the gas-phase oxidative addition IrH(CO)3 + HI → IrH2I(CO)3 by ωB97X-D3(BJ) (remark: the path may end in a higher isomer of the product) -> I-H distance (broken bond, in the product) 4.31 Å, I-H Mayer bond order (broken bond, in the product) 0.11, Ir-I distance (new bond in the product) 2.71 Å, Ir-I Mayer bond order (new bond in the product) 0.58, Ir-H distance (new bond in the product) 1.60 Å, Ir-H Mayer bond order (new bond in the product) 0.78